First-principles data

1. TiW2ZrSi4 [Pmm2]: DFT (PBE) (remark: doubtful: it includes the strain energy of another functional's geometry) formation energy from the elements -0.23 eV/atom
2. Ge9Si [R3m]: GFN1-xTB (tight binding) lowest optical-branch frequency at the BZ center (negative for an imaginary mode) 38.24 cm-1
3. CdHgS2 [P-4m2]: WC calculated bandgap 0.16 eV
4. α-Ge3N4, -2.4% (0001) biaxial strain: DFT (PBEsol) unit-cell edge length a 8.032 Å, lattice constant c 6.052 Å, ρ_calc 5.381 g/cm³, average nearest-neighbor distance 1.819 Å, smallest first-neighbour distance of nitrogen 1.808 Å, largest N–ligand distance in the first coordination shell 1.841 Å; vs measured: unstrained Ge3N4 (α, P31c): a = 8.196, c = 5.93 Å, density = 5.25 g/cm³
5. TaW3Si8 [Pmmm]: DFT (PBE) formation energy from the elements -0.36 eV/atom
6. HfSn3O8 [Cmmm]: GW (G₀W₀@PBE) calculated bandgap 1.98 eV
7. SnSiO4 [C2]: r2SCAN meta-GGA (remark: doubtful: it includes the strain energy of another functional's geometry) formation energy from the elements -2.23 eV/atom
8. ZrSn3S8 [R-3m], +1.6% uniaxial strain along [0001], other dimensions held: r2SCAN+D3(BJ)-ATM (remark: without LO-TO splitting) top zone-centre optical mode 332 cm-1
9. hcp Fe: DFT-LDA ρ_calc 9.689 g/cm³, average nearest-neighbor distance 2.358 Å, unit-cell edge length a 2.409 Å, lattice constant c 3.808 Å, minimum pair distance r_min around Fe sites 2.358 Å; vs measured: Fe (cubic): density = 7874 kg/m³ (298 K)
10. BaSnO3 [R-3]: DFT (PBEsol) calculated bandgap 2.73 eV; vs measured: BaSnO3 (Pm-3m): band gap = 3.0 eV
11. wurtzite GaSb [P63mc]: r2SCAN meta-GGA atomic volume 28.8 Å³/atom
12. B1 HfN, uniaxial strain ∥ [001]: -3%: SevenNet-0 (machine-learned potential) lowest optical-branch frequency at the BZ center (negative for an imaginary mode) 328.4 cm-1